Simulation summary

A neutral Te vacancy in a sheet of MoSeTe (36-atom cell) was studied in LDA (remark: doubtful), where its EA equals 4.61 eV.

A hafnium dopant on a titanium site (Hf(Ti)) in TiMg2GeO6 (space group No. 146) (1 in 4) was studied in MACE-MPA-0 (machine-learned potential), where its substitution energy equals -0.94 eV.

A silicon dopant on an aluminum site (Si(Al)) (site 2 of 2) in Al2Ga6TeSe7 (space group No. 156) (25% Si) was studied in LDA (remark: doubtful), where its total magnetization of the cell equals 0.001 μB and its maximum local spin moment equals 0.000 μB.

Al12P9SbAs2 (space group No. 8) was studied in PBE, where its hole eff. mass (directional harmonic avg.) equals 0.327 m0 and its energy relative to the composition-weighted average of Al4P3As and Al4P3Sb in their R3m forms equals -0.804 meV atom⁻¹.

Within PBE+D3(BJ), AsP (space group No. 5) is found to have a volume per atom of 19.6 Å3/atom.

Within revPBE, a sheet of BiSb3TeSe5 (remark: doubtful: it includes the strain energy of another functional's geometry) is found to have an alloy formation energy referenced to the corresponding BiSb3Te6 and BiSb3Se6 sheets of 17.67 meV atom⁻¹.

Within rVV10, GeAs5Te9 (space group No. 8) (middle pair) is found to have an a of 14.56 angstrom, a cell parameter along the b axis of 12.35 angstrom, a unit-cell parameter c of 10.20 angstrom and a d_min(Ge–Ge) of 4.617 angstrom.

Within PBEsol, a (100)-oriented surface of copper cadmium titanium sulfide (Cu2CdTiS4) (space group No. 121) (10.9 Å film) is found to have a mean distance to the closest neighbouring atom of 2.251 angstrom, a height difference between the highest and lowest nuclei in the film of 11.04 angstrom and a shortest interatomic distance d_min of 2.145 angstrom.